Simulation summary

formula  case  method  remark  result
pyridine adsorbed on amorphous SiO2 with 2.1 OSiMe3 and 2.1 OH per nm²  coverage 0.69 × 10¹⁴ cm⁻², molecular state  r2SCAN+rVV10  distant slab atoms move, so it may depend on the cell's size; one small patch, and a learned potential made the glass; the surface is metastable, as it has a lower form  deformation energy of the substrate 0.28 eV; adsorbate distortion energy 0.01 eV; interaction energy of the deformed adsorbate and surface -1.10 eV; dispersion component of the adsorption energy from the nonlocal correlation functional -0.38 eV
low-density a-InGaZnO4 (ρ = 5.24 g/cm³)  O atom (bonded to 1 In and 2 Ga; 3.53 Å from the defect) at an O vacancy holding one H (charge -1; as H on metal; the missing O was bonded to 2 In and 1 Ga; nearest metals In at 1.6 Å, In at 2.0 Å, In at 2.9 Å, In at 3.5 Å and Ga at 3.5 Å)  r²SCAN  such values missed their lab check; a learned potential made the glass; metals trap two of the electrons, and in HSE06 such forms are almost never as stable as charge +1; the sign means little, as η is near 1  ¹⁷O quadrupole coupling constant (C_Q) 4.81 MHz; asymmetry parameter of the nuclear quadrupole interaction 0.97
BCl3/Co(0001)  -  r2SCAN+rVV10//rev-vdW-DF2  the same calculation in rev-vdW-DF2 missed its lab check  E_ads (negative if bound) -1.51 eV; formation energy w.r.t. HCl(g) + BH3(g) + H2(g) -3.92 eV
gas-phase reaction Sc(NEtMe)3 + NH3 → Sc(NH2)(NEtMe)2 + HNEtMe  -  ωB97M(2)//PBE0-D3(BJ)  not checked against measurements  molar enthalpy of reaction, Δ_rH_m, at 298 K 2.7 kJ mol⁻¹
bare W(110) slab  reaction [S]* + HfCl4 → Cl* + [S]HfCl3* at a full inhibitor layer of 1,2-ethanedithiol (bound by ethanedithiol → C2H4* + 2 S* + H2; 2.0 per nm²), slab cell with a surface area of 1.48 nm²  r2SCAN+rVV10  not checked against measurements  ΔE_rxn (separated reactants → adsorbed products) -1.16 eV; reaction energy between isolated reactants and isolated products 3.19 eV
fluorite CaF2  O-vacancy pair (O_F–V_Ca), ground-state structure at each charge state q  HSE  not checked against measurements  relaxation volume ΔV_rel of the -2 charge state, Fermi energy at the valence band edge 20.8 Å^3; Ω_rel for q = -2 with E_F at the conduction-band minimum -3.5 Å^3
surface reaction MoCl4* + H* ⟶ MoCl3* + HCl* on the Mo(321) slab  -  harmonic transition-state theory on optB88-vdW//rev-vdW-DF2  the same calculation in rev-vdW-DF2 missed its lab check on barriers; probably too high; only an estimate, as no saddle converged; a reactant or product has no intact minimum  lg(k_f/s⁻¹) at 200 °C, site-normalised, unit coverages -16.6; lg(k_f/s⁻¹) at 300 °C, site-normalised, unit coverages -11.1; lg(k_f/s⁻¹) at 400 °C, site-normalised, unit coverages -7.2
first intermediate formed when water, aided by H3PO4, cleaves the Si-N bond of the silicon nitride model cluster Si(NHSiH3)(OH)2-NHSiH3 in aqueous solution  3 further explicit waters, etchant at 1 mol/L, associative path; at this point: adduct  ωB97M-V/SMD//B3LYP-D4  -  Wiberg bond index of the Si–N bond to the leaving group 0.43; intrinsic atomic orbital partial charge on the central silicon atom 1.80 e; q_IAO(leaving N) -0.93 e